{"formula": "SrYIr₄", "sg": "F4̄3m", "xc": "r2SCAN+SOC", "average DOS within approximately ±0.2 eV of the Fermi level [states/eV per atom]": 0.891}
{"formula": "Mo3In", "sg": "Cmmm", "case": "on the lattice of Nb3In", "xc": "HSE06", "average DOS within approximately ±0.2 eV of the Fermi level [states/eV per atom]": 0.538, "mean Fermi speed [10⁵ m/s]": 5.444}
{"formula": "Ti3VC2As2", "sg": "P3m1", "case": "on the lattice of Ti3VC2Sb2", "xc": "HSE06", "average DOS within approximately ±0.2 eV of the Fermi level [states/eV per atom]": 0.384}
{"formula": "HfZrAsP", "sg": "P-6m2", "xc": "r²SCAN", "average DOS within approximately ±0.2 eV of the Fermi level [states/eV per atom]": 0.260}
{"formula": "CdPt2In", "sg": "Pmm2", "xc": "r²SCAN", "average DOS within approximately ±0.2 eV of the Fermi level [states/eV per atom]": 0.257, "mean Fermi speed [10⁵ m/s]": 11.61}
{"formula": "Zn3In2Te2", "sg": "R-3m", "case": "on the lattice of Ni3In2Te2", "xc": "r²SCAN", "remark": "doubtful", "average DOS within approximately ±0.2 eV of the Fermi level [states/eV per atom]": 0.324}
{"formula": "AgCuSn", "sg": "Imm2", "xc": "WC", "average DOS within approximately ±0.2 eV of the Fermi level [states/eV per atom]": 0.303, "mean Fermi speed [10⁵ m/s]": 10.21, "isotropically averaged Drude plasma energy [eV]": 7.799, "bulk resistivity × MFP, directional mean [10⁻¹⁶ Ω m²]": 9.824}
{"formula": "Co₂RuSi₂", "sg": "I4/mmm", "case": "+1% biaxial strain in the (001) plane", "xc": "r²SCAN", "average DOS within approximately ±0.2 eV of the Fermi level [states/eV per atom]": 1.143, "energy relative to the unstrained structure [meV atom⁻¹]": 1.618, "avg. in-plane stress (+ = tension) [GPa]": 2.273}
{"formula": "AuCoSe₂", "sg": "P6₃/mmc", "xc": "r2SCAN+rVV10", "average DOS within approximately ±0.2 eV of the Fermi level [states/eV per atom]": 0.110}
{"formula": "Pt₂CuAs", "sg": "Fm3̄m", "xc": "HISS+SOC", "average DOS within approximately ±0.2 eV of the Fermi level [states/eV per atom]": 0.460, "mean Fermi speed [10⁵ m/s]": 6.279}
{"formula": "RhCu₂In", "sg": "I4̄m2", "xc": "LDA", "average DOS within approximately ±0.2 eV of the Fermi level [states/eV per atom]": 0.338, "mean Fermi speed [10⁵ m/s]": 7.523}
{"formula": "MnPt₅", "sg": "Cmmm", "xc": "vdW-DF-C09", "average DOS within approximately ±0.2 eV of the Fermi level [states/eV per atom]": 1.075, "spin polarization near the Fermi level [%]": 20.89, "highest spin moment of any atom [μB]": 3.689}